* NaLiMgGe (F-43m, #216): r²SCAN+rVV10 with the gap of HSE06, with independent particles film's extinction coefficient k at 248 nm 2.85, film's refractive index n at 248 nm 0.90
* Cd2AsBr (I-42d): r²SCAN+rVV10 bulk modulus 37 GPa
* Ce3GeO8 (I-42m, #121): r²SCAN energy of formation -3.19 eV/atom
* ordered Ba0.2Sr0.8O (C2/m, #12): HSE06 computed band gap 4.39 eV